First-principles data

Calculations on the reaction Al (adatom) + In (top layer) → Al (top layer) + In (adatom) (incorporation of an adatom) on clean (110) surface of InAs (1.57 nm² cell) with RPBE//r²SCAN+rVV10 (remark: not checked against measurements) yield an incorporation energy (negative if favorable) of -1.00 eV.
With rev-vdW-DF2//r²SCAN+rVV10, we obtain for the reaction S (adatom) + As (top layer) → S (top layer) + As (adatom) (incorporation of an adatom) on clean Si(001)-2×1 terminated by a monolayer of As (2.36 nm² cell) (remark: not checked against measurements; includes a rearrangement of the surface) an incorporation energy (negative if favorable) of 0.50 eV.
With ωB97M-V//r²SCAN+rVV10, we obtain for the reaction Te (adatom) + As (top layer) → Te (top layer) + As (adatom) (incorporation of an adatom) on clean (110) surface of GaAs (1.35 nm² cell) (remark: not checked against measurements) an incorporation energy (negative if favorable) of 0.21 eV.